DFT results

(001) tetragonal Mn5SiB2 surface (I4/mcm), 2 Mn termination above MnB2; DFT (r2SCAN); workfunction: 3.5 eV